Simulation summary

* substrate-free Hf0.5Zr0.5O2 film with a thickness of 8 cation layers, cut parallel to the (101) plane of the polar Pca21 crystal, polar axis: c, cation order: alternating Hf/Zr planes, added O (as peroxide): 3 per face per 37 Å² cell: r2SCAN+rVV10 (remark: not checked against measurements; includes the effect of the field from its faces' net charge) slab energy in excess of the bulk crystal and free O2 at 0 K, divided by the total area of both surfaces 2.458 J/m^2, energy with respect to the bulk monoclinic (P21/c) phase and isolated O2 at 0 K 744.4 meV per cation
* a free-standing (100) film of 6 cation layers cut from polar orthorhombic (Pca21) ZrO2, polar axis c, in-plane lattice relaxed, with areas as cut, bare: one-shot HSE06 on r2SCAN+rVV10 orbitals and geometries (remark: not checked against measurements; the film left that phase as it relaxed, and what it became depends on the search) surface excess energy per unit area relative to the parent crystal, averaged over both sides 0.802 J/m^2, ΔE_tot w.r.t. the bulk P21/c phase 277.0 meV per cation
* a free-standing (10-10) film of 3 cation layers cut from α (corundum, R-3c) Ga2O3, indexed on a 5.0 × 5.0 × 13.4 Å cell, bare: r2SCAN+rVV10 (remark: not checked against measurements; the film left that phase as it relaxed, and what it became depends on the search) surface excess energy per unit area relative to the parent crystal, averaged over both sides 1.656 J/m^2, formation energy relative to bulk β (C2/m) 1154.1 meV per cation, absolute difference in E_vac between the top and bottom surfaces 0.66 eV
* wurtzite ZnO (0001) slab model (space group P63mc, 6 cation layers, no substrate), cell: 2×2, cell area: 36 Å², adsorbates per cell: 1 × (F⁻ on positive face + H⁺ on negative face): r2SCAN on r2SCAN+rVV10 geometries (remark: not checked against measurements; unsure, as the film's gap is nearly or fully closed in r2SCAN+rVV10; includes the effect of the field from its faces' net charge) slab energy in excess of the bulk crystal and free HF at 0 K, divided by the total area of both surfaces 0.958 J/m^2, energy relative to bulk wurtzite (P63mc) and isolated HF at 0 K 180.2 meV per cation